First-principles data

Q: What does GGA-PBE give for tetragonal MoWGe2Si2 in P4mm (superlattice with a 1 + 1 repeat) (remark: doubtful: it includes the strain energy of another functional's geometry)?
A: The formation energy is -0.16 eV/atom.